Calculated properties

H-terminated Si(100)-(2×1) (one H per dimer atom), band of the twist of CH2 bonded to C and Si (mixed with the rock of CH3 bonded to C; the lower in wavenumber of 2 such; one mode per cell) at the reacting site after the step Si-H* + Si(nPr)Cl3 → Si-Si(nPr)Cl2* + HCl, in-plane cell area of 1.2 nm² / r²SCAN+rVV10 (remark: the product may have lower forms) / relative weight of the specified vibration in the band 48 %
amorphous SiO2 with 4.1 OH per nm², band of the torsion of OH bonded to Si (mixed with the C-C stretch of CH3 bonded to C; the higher in wavenumber of 2 such; one mode per cell) at the reacting site after the step O-H* + Hf(NEtMe)4 → O-Hf(NEtMe)3* + HNEtMe, 1.5 nm² cell / r²SCAN+rVV10 (remark: one small patch, and a learned potential made the glass; the product may have lower forms) / relative weight of the specified vibration in the band 61 %